DFT results

r2SCAN gives ordered CdSe$_{0.2}$Te$_{0.8}$ (I-4) an average volume per atom of 33.9 Å³ per atom. PBEsol gives Pb3GeO (Pm-3m) (remark: doubtful) a near-Fermi-level density of states (DOS, window half-width ≈ 0.2 eV) of 0.217 states/eV per atom.